With hybrid DFT (HSE06), we obtain for In₄HfSe₂S₆ in R3m a calculated least direct gap of 1.75 eV. With DFT (PBEsol), we obtain for the (20-21) surface of breithauptite (NiSb) in P63/mmc (no spin) a surface energy of 0.99 J/m². With DFT (r2SCAN), we obtain for the (123̄2) surface of niobium vanadium carbide Nb₄V₃C₆ in R3 a surface energy of 1.87 J/m². Calculations on KTl₆MoP₈O₁₆F₁₆ in C2/m with hybrid DFT (HSE06) yield a calculated band gap of 1.09 eV. Calculations on the lithium barium nitride LiBaN in P4₂/mmc with DFT (r2SCAN) yield a volume of 20.6 Å³ per atom. With DFT (r2SCAN), we obtain for the (111) surface of Mg-Ti-Hg compound Mg₈TiHg₇ in I4/mmm (remark: on (111), next to Ti) a barrier to splitting adsorbed H2 in r2SCAN of 0.21 eV, an energy of H2's fragments side by side in r2SCAN of -1.28 eV and a transition-state energy for splitting H2 in r2SCAN of -0.16 eV. With hybrid DFT (HSE06), we obtain for Zn₄(NH₂)(OH)₂F₅ in Pm a calculated least direct gap of 4.54 eV, a density of 3.75 g/cm³ and an energy above competing phases of 33 meV/atom. Calculations on Mg₃Te₂Se in Cc with HSE06 with spin-orbit coupling yield a calculated band gap of 2.98 eV.